Calculated properties

We ran DFT-LDA on an NbOI₂-type monolayer of TaOClI (Cl above, I below) (zero polar displacement, variable-cell relaxed) (remark: not checked against measurements; it has no polar well) and found that its E_rel (reference: polar structure) is 0.0 meV per 8-atom cell.